Computed values

## pristine (111) facet of Rh, ordered monolayer of the thiol C6H5F9S (R-SH → RS* + ½ H2, R = 1H,1H,2H,2H-perfluorohexyl)
rev-vdW-DF2 results
remark: not checked against measurements; a small difference, which magnifies errors
reaction energy per added molecule (on going from 2.30 to 2.68 per nm², negative if favourable): -3.1 eV
reaction energy per added molecule (on going from 2.68 to 3.22 per nm², negative if favourable): -2.3 eV

## bare wurtzite ZnO(10-10), ordered monolayer of the thiol C6H6S (R-SH → RS* + H*, R = phenyl, H* on a surface anion)
rev-vdW-DF2 results
remark: not checked against measurements; a small difference, which magnifies errors
reaction energy per added molecule (on going from 2.39 to 2.98 per nm², negative if favourable): -2.1 eV
reaction energy per added molecule (on going from 2.98 to 3.98 per nm², negative if favourable): -1.7 eV

## bare rutile SnO2(110), ordered monolayer of the carboxylic acid C13H10O2 (R-COOH → RCOO* + H*, R = biphenyl-4-yl, H* on a surface anion)
rev-vdW-DF2 results
remark: not checked against measurements; sensitive to the slab's thickness; a small difference, which magnifies errors
reaction energy per added molecule (on going from 2.33 to 3.11 per nm², negative if favourable): -2.5 eV

## unfunctionalized RuO2(110), ordered monolayer of the alcohol C8H18O (R-OH → RO* + H*, R = octyl, H* on a surface anion)
BEEF-vdW on rev-vdW-DF2 geometries results
remark: not checked against measurements; r2SCAN+rVV10's magnetism here may be an artefact; a small difference, which magnifies errors; at one density or more, protons moved, so the layer isn't quite the equation's product; at one density or more, without spin, though the layer may be magnetic
reaction energy per added molecule (on going from 3.40 to 5.10 per nm², negative if favourable): -0.7 eV